DFT results

bilayer of α-In2Se3-type In2S3 (fourfold side up) on α-In2Se3-type In2S3 (fourfold side down) in AbBcA AcBbA stacking, at +2% biaxial strain, sites lettered from the bottom, anions in capitals by r2SCAN+rVV10 (remark: not checked against measurements) => energy relative to AbBcA BaCcB stacking 106.25 meV per unit cell, interlayer spacing between the facing atomic planes 3.808 Å